Compound  Space group  Case  Method  Remark  Result
amorphous oxide with a metal composition of In:Ga:Zn = 2:2:1  -  Ga atom (bonded to 4 O at 1.82 to 1.88 Å), sample 2, generated by quenching, no defect introduced  r2SCAN  such values missed their lab check; a learned potential made the glass  quadrupole coupling C_Q of ⁷¹Ga -13.8 MHz; field-gradient asymmetry η 0.51
Ga1 In1 O4 Zn1  P2/m, monoclinic  interstitial Ga, cation-ordered supercell, global-minimum configuration found per charge state  HSE06  the same atoms are lower as another defect; not checked against measurements  relaxation volume (charge +1, Fermi level at the valence band top) 25.9 Å³; relaxation volume (charge +1, Fermi level at the conduction band bottom) 29.6 Å³; slope of the formation energy with tensile biaxial strain in the (001) plane (charge +1, Fermi level at the valence band top) 101 meV/%; slope of the formation energy with tensile strain under uniaxial stress along [100] (charge +1, Fermi level at the valence band top) 26 meV/%
amorphous SiO$_{2}$ surface bearing 4.1 OH groups per nm²  -  reaction [C2H3O2]* + MoO2Br2 → Br* + [C2H3O2]MoO2Br at a full inhibitor layer of acetic acid (bound by AcOH + OH* → C2H3O2* + H2O; 3.4 per nm²), less one molecule per cell,, surface cell area 1.45 nm², p = 10 Pa  transition-state theory on HSE06-D3(BJ)//r²SCAN+rVV10  not checked against measurements; one patch of a glass that a learned potential made; the slab has a lower form; with estimated vibrations  log10 of the rate constant of the reaction from the adsorbed state in s⁻¹ (400 °C) -1.2
dimerized Ge(100)-(2×1) surface saturated with one H atom per dimer atom  -  reaction Ge-H* + BCl3 → Ge-BCl2* + HCl, surface cell area 1.28 nm²  rev-vdW-DF2//r²SCAN+rVV10  r2SCAN+rVV10 missed its lab check on barriers  activation barrier (from the adsorbed state) 1.29 eV; transition-state energy (relative to the separated reactants) 1.01 eV
elementary step CCHCHCHCHC* + * → CCHCHCHCC* + H* on Ir(111)  -  -  harmonic transition-state theory on optB88-vdW//rev-vdW-DF2  the same calculation in rev-vdW-DF2 missed its lab check on barriers  log10 of the forward rate constant in s⁻¹ (200 °C) -0.5; log10 of the forward rate constant in s⁻¹ (300 °C) 2.1; log10 of the forward rate constant in s⁻¹ (400 °C) 4.0; log10 of the backward rate constant in s⁻¹ (300 °C, per site at unit coverages) 3.0
bare Rh(111)  -  surface Rh atom (bonded to 9 Rh, and to N and Si of the adsorbate; 0.1 Å above the adsorbate-free surface's top heavy atom) beside reacted SiH(NMe2)3 (split into C6H18N3Si (on Rh) and H (on Rh)), coverage 1.01 per nm²  r²SCAN on r²SCAN+rVV10 geometries  other products may be lower  Bader charge of Rh (ground state) 0.06 e; Bader charge of Rh (with the core hole, counting its charge) -0.05 e
bare, unpassivated (-111) surface of the monoclinic polymorph of ZrO$_{2}$  -  C atom (in CHO2; bonded to H and 2 O) of reacted HCOOH (split into CHO2 (on Zr) and H (on O)), surface concentration Γ = 0.75 nm⁻²  r²SCAN ΔSCF on r²SCAN+rVV10 geometries  its lab check passed, but had no case like this; other products may be lower; less sure, as electrons probably drifted into a level that the hole pulls down  core-level C 1s binding energy (from the vacuum level of the adsorbate-free surface, calibrated to one measured line) 293.95 eV
intermediate in the aqueous cleavage of the Si-H bond of Si(SiH3)3-H (a cluster model of silicon) by water (helped by HF)  -  3 further explicit waters, etchant at 1 mol/L, associative path; at this point: adduct  ωB97M-V/SMD//B3LYP-D4  -  Si-H Wiberg bond order (bond to the leaving group) 0.53; intrinsic atomic orbital charge on the central Si 0.31 e; intrinsic atomic orbital charge on the leaving H -0.30 e; Si-O Wiberg bond order (new bond) 0.40
wurtzite GaN  P6$_{3}$mc, hexagonal  N-site Sb, total spin moment of 2 μB in the +2 charge state and 1 μB in the +1 charge state  HSE06  the spin is unsure; such barriers missed their lab check, and real ones can be far lower  Marcus capture barrier (electron capture at charge +2) 2.41 eV; Marcus capture barrier (hole capture at charge +1) 0.00 eV
a-InZnO (In:Zn = 1:3)  -  O atom (bonded to 1 In and 3 Zn at 1.98 to 2.13 Å), sample 2, generated by quenching, no defect introduced  r²SCAN with semicore states  such values missed their lab check; a learned potential made the glass  quadrupole coupling C_Q of ¹⁷O -1.47 MHz
pair of neutral Nb and Cd atoms in vacuum  -  energetically lowest electronic state obtained  scalar-relativistic r²SCAN  -  highest occupied orbital energy (0.7 Å apart) -3.73 eV; highest occupied orbital energy (0.8 Å apart) -3.91 eV; highest occupied orbital energy (0.9 Å apart) -2.93 eV; highest occupied orbital energy (1 Å apart) -3.30 eV; highest occupied orbital energy (1.1 Å apart) -3.54 eV; highest occupied orbital energy (1.2 Å apart) -3.59 eV
N1 Zr1  Fm-3m, cubic  Mo$_{\mathrm{i}}$ migration  PBEsol on r²SCAN geometries  not checked against measurements  migration barrier (in all three dimensions) 1.54 eV; solution energy at the highest saddle (against bulk Mo) 11.32 eV